Calculated properties

## Ti2TaC (space group P63/mmc), at 10 GPa
HSE results
volume per atom: 13.5 Å3/atom

## tetragonal CsCu2P (space group I4_1/amd), at 2 GPa
r²SCAN results
volume per atom: 28.4 Å3/atom

## trigonal Co3Pt2 (space group P-3m1)
EAM (force field) results
remark: without LO-TO splitting
highest phonon wavenumber at q = 0 (without LO–TO splitting): 315 cm⁻¹

## tetragonal Ag2AuAl (space group P4/mmm)
AM05 results
incompressibility: 127 GPa

## cubic W6NiGa (space group Pm-3), +2.4% biaxial strain in the (110) plane
r²SCAN results
volume per atom: 15.4 Å3/atom

## PdPt2NiGe2 (space group P3m1), at 1.5 GPa
r²SCAN results
volume per atom: 14.9 Å3/atom

## orthorhombic YZn2Ga (space group Cmcm)
PET-OMAD-S (machine-learned potential) results
incompressibility: 79 GPa

## Hf3TiO8 (space group R-3m), at 16 GPa
rSCAN results
effective mass of electrons: 2.39 m0